First-principles data

Q: What does DFT-r2SCAN give for O-decorated Σ5 (310)[001] symmetric tilt GB in face-centred cubic Cu (interstitial, 1.24 solute atoms per nm²)?
A: The minimum O-Cu distance is 1.95 Å, the Bader charge of the O solute is -1.16 e and the expansion normal to the boundary relative to the clean boundary is 0.11 Å.